[PBE0-D3(BJ)//ωB97X-D3(BJ)] gas-phase dissociative electron attachment e⁻ + GeCl3(Me-amd) → GeCl3⁻ + Me-amd, Me-amd: N,N'-dimethylacetamidinato (remark: not checked against measurements): thermochemical threshold energy at 0 K = -0.52 eV
[r2SCAN ΔSCF on r2SCAN+rVV10 geometries] bare TiN(100), surface Ti atom (bonded to 5 N, and to O of the adsorbate; 0.2 Å above the adsorbate-free surface's top heavy atom; one of 2 alike) beside reacted H2O2 (split into 2 × OH (on Ti)), coverage 0.86 per nm² (remark: its lab check passed, but had no case like this; other products may be lower): core-level Ti 2p3/2 binding-energy shift (relative to the substrate's own line) = 0.85 eV, initial-state part of the Ti 2p3/2 shift (relative to the substrate's own line) = 0.65 eV, final-state (screening) part of the Ti 2p3/2 shift (relative to the substrate's own line) = 0.20 eV
[r2SCAN+rVV10] rutile TiO2 with 1 Mg_Ti and 1 V_O per 8-f.u. cell, most energetically favorable configuration examined, (101) film epitaxially constrained to the SnO2 lattice, symmetry P1, ideal rutile parent-cell axes (remark: not checked against measurements; for one orientation of the dopants; undoped rutile TiO2 comes out much too soft; includes local shifts around the defects): mean polar displacement of Ti along a = 0.072 Å, mean polar displacement of Ti along b = 0.016 Å, mean polar displacement of Ti along c = 0.090 Å
[r²SCAN] O at an interstitial site in amorphous In-Ga-Zn oxide (In:Ga:Zn = 2:1:2 at. ratio), at a site where it rests at charge 0 as a peroxide ion, with O bonded to Zn at 1.99 Å, Zn at 2.05 Å, and O bonded to Ga at 2.10 Å, In at 2.24 Å, Zn at 2.25 Å (remark: a learned potential made the glass; not checked against measurements, and a related check on crystals missed; a single hole may be bound too weakly; one site in one model): transition level below conduction band (0/-1) = 0.50 eV, transition level below conduction band (-1/-2) = 0.63 eV, transition level above valence band (0/-1) = 0.61 eV, transition level above valence band (-1/-2) = 0.48 eV
[rev-vdW-DF2] vacancy of Sb beside a vacancy of Sb in free-standing monolayer antimonene (buckled honeycomb) (remark: depends on the cell's size; not checked against measurements): formation energy when neutral (from solid Sb) = 1.47 eV, formation energy when neutral (with Sb from the monolayer itself) = 1.87 eV
[r2SCAN on r2SCAN+rVV10 geometries] dried amorphous SiO2 surface with strained, exposed Si and a free OH density of 1.4 nm⁻², intact adsorbed BCl3, coverage 0.69 × 10¹⁴ cm⁻² (remark: one small patch, and a learned potential made the glass; the surface is metastable, as it has a lower form; at best metastable, as a reacted form is lower): shift of the vacuum level by the adsorbate (relative to the adsorbate-free surface) = 0.31 eV
[rev-vdW-DF2] reaction Ni(acac)2* + H* → Ni(acac)* + Hacac* on Al/Ni-terminated NiAl(110), Hacac: acetylacetone (enol), acac: acetylacetonate (remark: this method missed its lab check; only an estimate, as no saddle converged): activation barrier from the separately adsorbed reactants = 0.79 eV
[PBE0-D3(BJ)//ωB97X-D3(BJ)] gas-phase dissociative ionization e⁻ + GaMe2(NH2) → GaMe2 + NH2⁺ + 2 e⁻ (remark: not checked against measurements): thermochemical threshold energy at 0 K = 14.94 eV
[LC-ωPBE-D3(BJ)/SMD//B3LYP-D4] the aqueous oxidation of the Ge-Ge bond of GeH2(GeH3)-GeH3 (a cluster model of germanium) by Cl2, 3 further explicit waters, etchant at 1 mol/L, one-step oxidation (remark: this method missed its lab check): Gibbs energy of the reactant complex relative to the separated reactants (25 °C) = 27.9 kJ/mol, Gibbs energy of the transition state relative to the separated reactants (2 Ge-Cl bonds form, Ge-Ge breaks and Cl-Cl breaks, 25 °C) = 120.2 kJ/mol, Gibbs energy of the product complex relative to the separated reactants (25 °C) = -275.2 kJ/mol
[binary-encounter-Bethe (BEB) theory on Hartree-Fock orbitals with an ωB97M-V threshold] gaseous CCl, name: chloromethylidyne radical (remark: not checked against measurements): electron energy at the peak of the ionization cross section = 73 eV
[ωB97M-V//ωB97X-D3(BJ)] the gas-phase dissociation Ta(GeH3)Cl4⁺ (rearranged) → TaCl4 + GeH3⁺ (remark: not checked against measurements): dissociation energy at 0 K = 1.61 eV
[optB88-vdW//r2SCAN+rVV10] clean Ru(0001) surface, inhibitor layer of benzoic acid (bound by PhCOOH → C7H5O2* + ½ H2), A = 1.57 nm² per cell (remark: r2SCAN+rVV10 missed its lab check on layers' densities and losses): reaction energy per added molecule (from 0 to 0.6 per nm²) = -2.83 eV, reaction energy per added molecule (from 0.6 to 1.3 per nm²) = -2.85 eV, reaction energy per added molecule (from 1.3 to 1.9 per nm²) = -2.91 eV, reaction energy per added molecule (from 1.9 to 2.5 per nm²) = -1.15 eV